r²SCAN run on Ga3AlAs4 (space group R3m), on the lattice of Ga3AlP4 (remark: without LO-TO splitting) finished: highest zone-center phonon frequency = 425 cm⁻¹
PBEsol+DMFT run on HfVW2 (space group F-43m) finished: largest lasting moment of a d shell in the paramagnet = 0.587 μB, largest instantaneous moment of a d shell = 1.965 μB, mass enhancement of the quasiparticles = 1.278
HLE16 run on SrSiAsP (space group I212121) finished: mean electronic relative permittivity = 8.244, long-wavelength refractive index (mean over directions) = 2.871
r²SCAN run on Ba2LaRuO6 (space group R-3) (remark: not the ground state) finished: net magnetic moment = 0.30 μB per atom